Simulation summary

According to HSE06 on r²SCAN geometries, GaN:Ca (P63mc, [Ca] = 1.2×10²¹ cm⁻³, 2.78% of Ga sites) (periodic neutral impurities, r2SCAN lattice of the undoped host, spin-orbit coupling neglected) (remark: not checked against measurements; the valence band edge is ill-defined) has a computed lowest min.-spin in-gap IB mean energy, E − E_VBM of 0.18 eV, a computed bottom of the lowest minority-spin dopant-induced band in the gap, with respect to the VBM of 0.09 eV, a computed top of the lowest impurity band in the minority-spin channel in the band gap, measured from the valence band maximum of 0.46 eV, a filling of the lowest minority-spin impurity-derived band between the VBM and CBM of 85 %, a Ca weight of the lowest minority-spin impurity band in the band gap of 7 % and a site-projected weight on the neighbors of Ca (lowest in-gap impurity band, minority spin) of 49 %.
According to TASK on r²SCAN geometries, InAlP2 (P-4m2) with 3.12% of the P sites occupied by O (6.8×10²⁰ cm⁻³) (chemically ordered alloy, periodic neutral impurities, r2SCAN lattice of the undoped host, spin-orbit coupling neglected) (remark: not checked against measurements) has a computed lowest min.-spin in-gap IB mean energy, E − E_VBM of 1.81 eV, a computed bottom of the lowest minority-spin dopant-induced band in the gap, with respect to the VBM of 1.67 eV, a computed top of the lowest impurity band in the minority-spin channel in the band gap, measured from the valence band maximum of 1.86 eV, a filling of the lowest minority-spin impurity-derived band between the VBM and CBM of 0.0 %, an O weight of the lowest minority-spin impurity band in the band gap of 9 % and a site-projected weight on the neighbors of O (lowest in-gap impurity band, minority spin) of 46 %.
At the LAK on r²SCAN geometries level, F-43m 3C-SiC with Mn impurities filling 3.12% of the C sites (N_Mn = 1.5×10²¹ cm⁻³) (periodic array of neutral dopants, undoped r2SCAN lattice, site symmetry m, no SOC) (remark: not checked against measurements; another form is close in energy, and other methods may prefer it; the valence band edge is ill-defined) shows a computed lowest min.-spin in-gap IB mean energy, E − E_VBM of 0.36 eV, a computed bottom of the lowest minority-spin dopant-induced band in the gap, with respect to the VBM of 0.16 eV, a computed top of the lowest impurity band in the minority-spin channel in the band gap, measured from the valence band maximum of 0.55 eV, a filling of the lowest minority-spin impurity-derived band between the VBM and CBM of 100 %, a Mn weight of the lowest minority-spin impurity band in the band gap of 52 % and a site-projected weight on the neighbors of Mn (lowest in-gap impurity band, minority spin) of 16 %.